Simulation summary

Compound & Space group & Case & Method & Remark & Magnetic moment per atom [μ_B/atom] \\
\hline
Fe5Co2In12 & P-1 & - & DFT (PBE) & - & 0.7 \\
CdCoO2 & P-4m2 & - & DFT (PBEsol) & - & 0.0 \\
AgCu2Co & P-6m2 & on the lattice of AgCu2Al & r2SCAN meta-GGA & - & 0.5 \\
La2RuAlO6 & I4/m & +1.2% uniaxial strain along [001] & DFT (PBE) & - & 0.1 \\
MnFe4 & Fmmm & - & DFT (PBEsol) & - & 1.8 \\
MnCoPtNi & Pmm2 & +0.5% biaxial strain in the (100) plane & DFT-LDA & - & 1.4 \\
Co2Ni2Al3 & R-3m & - & DFT (PBE) & - & 0.4 \\
ordered CrICl0.5Br1.5 & - & two-dimensional structure & r2SCAN meta-GGA & - & 0.8 \\
VO2 & I4/mmm & - & MS2 & - & 0.3 \\
BiRuFe2O6 & R3 & +5.4% shear strain between [0001] and [1-100] & DFT (PBE) & - & 0.1 \\
Ti2MnCN2 & P3m1 & - & DFT (PBEsol) & - & 0.3 \\
CrVO4-type PVO4 & - & spins alternating (001) planes & LDA+U & - & 0.0 \\
Cr2AgTe4 & Fd-3m & +1% biaxial strain in the (001) plane & vdW-DF-cx & - & 0.8 \\
MnPd & Pm-3m & - & optB86b-vdW & not the ground state & 2.2 \\
HfNbCrN3 & P3m1 & +1% uniaxial strain along [0001] & DFT (PBEsol) & - & 0.4 \\
ordered Ta0.75Nb0.25Co2 & R3m & spins ferromagnetic & DFT (PBEsol) & - & 0.1 \\